## Sn3CdO4 in Amm2
r²SCAN+rVV10 results
calculated bandgap energy: 0.00 eV